Simulation summary

* Li2ReI6 (space group P-31m): DFT (r2SCAN) mean atomic volume 32 Å^3/atom
* NiSi9 (space group P-3): DFT (r2SCAN) ΔE_f 0.0 eV/atom
* TaMoCrC (space group P4/nmm): DFT (r2SCAN) ρ 10.81 g/cc, signed distance to the hull of all other phases (positive above) 14 meV atom⁻¹, E_coh 6.51 eV/atom, DOS at E_F 0.20 per eV per atom
* CsRb2TlAt4(0001) slab (space group R-3m): r2SCAN+rVV10 (remark: may be polar) specific surface energy 0.5 J m-2
* Ti2NbAl2 (space group Imm2): DFT (r2SCAN) calculated bandgap 0.0 eV
* Sr3LaScN4 (space group P1): DFT (r2SCAN) mean atomic volume 19 Å^3/atom
* VMn4B3(110) slab (space group I4/mcm): DFT (r2SCAN) specific surface energy 2.8 J m-2
* WBO4 (space group I41/a): r2SCAN+U net magnetic moment μ 0.0 μB/atom
* La3Si3Sb (space group P4/mmm): DFT (r2SCAN) net magnetic moment μ 0.0 μB/atom
* NaAgCuAuS2 (space group Pbcm): DFT (r2SCAN) ΔE_f -0.5 eV/atom
* Ca2CoSn5 (space group I-42d): DFT (r2SCAN) bulk modulus K 49 GPa
* Zr2VMn3 (space group P63/mmc): DFT (r2SCAN) (remark: the magnetic order is undecided) net magnetic moment μ 0.7 μB/atom